Simulation summary

* K₃Ag₂HP₄O₁₄ (P-1): r²SCAN enthalpy of formation -1.99 eV atom⁻¹
* Li₂Pb₃ThTe₆ (C2/m): r²SCAN+rVV10 enthalpy of formation -0.87 eV atom⁻¹
* Ta₂VRh (Ama2): r²SCAN enthalpy of formation -0.33 eV atom⁻¹
* RbVO₂(SO₄) (P2₁2₁2₁): r²SCAN enthalpy of formation -2.09 eV atom⁻¹